DFT results

We ran r2SCAN+rVV10 on RbCuUTe3 (space group Cmcm) and found that its distance to the next valence band of its spin is 0.00 eV.